Formula	Symmetry	Case	Theory	Remark	Result
Ta₃B₄	Immm	(001) single crystal, in-plane transport perpendicular to [100], fully diffuse surface scattering (p = 0)	r2SCAN + a Boltzmann size-effect model	not checked against measurements; its bulk resistivity comes from a calculation that missed its lab check	resistivity at 295 K for a film thickness of 5 nm 18.5 micro-ohm cm; resistivity at 295 K for a film thickness of 10 nm 14.5 micro-ohm cm; resistivity at 295 K for a film thickness of 20 nm 12.2 micro-ohm cm
monoclinic CoGe	C2/m	(010) top surface, current in that plane and perpendicular to [001], single crystal with fully diffuse surfaces	r2SCAN + a Boltzmann size-effect model	not checked against measurements; its bulk resistivity comes from a calculation that missed its lab check	resistivity at 295 K for a film thickness of 5 nm 115 micro-ohm cm; resistivity at 295 K for a film thickness of 10 nm 82.9 micro-ohm cm; resistivity at 295 K for a film thickness of 20 nm 65.7 micro-ohm cm
Lu₂Ni₂Al	Immm	no grain boundaries, completely diffuse surface scattering, orientation average	RPBE + a Boltzmann size-effect model	not checked against measurements; its bulk resistivity comes from a calculation that missed its lab check	resistivity at 295 K for a film thickness of 5 nm 44.5 micro-ohm cm; resistivity at 295 K for a film thickness of 10 nm 35.7 micro-ohm cm; resistivity at 295 K for a film thickness of 20 nm 31.2 micro-ohm cm; resistivity at 295 K for a film thickness of 50 nm 28.6 micro-ohm cm
YCoSi₂	Cmcm	(001)-oriented single crystal, current direction [100], completely diffuse boundary scattering at the surfaces	r2SCAN + a Boltzmann size-effect model	not checked against measurements; its bulk resistivity comes from a calculation that missed its lab check	resistivity at 295 K for a film thickness of 5 nm 34.9 micro-ohm cm; resistivity at 295 K for a film thickness of 10 nm 27.3 micro-ohm cm; resistivity at 295 K for a film thickness of 20 nm 23.4 micro-ohm cm
LiIr₃	Imm2	(111)-oriented single crystal, current direction [101̄], completely diffuse boundary scattering at the surfaces	r2SCAN + a Boltzmann size-effect model	not checked against measurements; its bulk resistivity comes from a calculation that missed its lab check	resistivity at 295 K for a film thickness of 5 nm 23.6 micro-ohm cm; resistivity at 295 K for a film thickness of 10 nm 19.6 micro-ohm cm; resistivity at 295 K for a film thickness of 20 nm 17.3 micro-ohm cm
ScPtGa	Pnma	(110) top surface, current along [001], single crystal with fully diffuse surfaces	r2SCAN + a Boltzmann size-effect model	not checked against measurements; its bulk resistivity comes from a calculation that missed its lab check	resistivity at 295 K for a film thickness of 5 nm 65.8 micro-ohm cm; resistivity at 295 K for a film thickness of 10 nm 53.5 micro-ohm cm; resistivity at 295 K for a film thickness of 20 nm 47.2 micro-ohm cm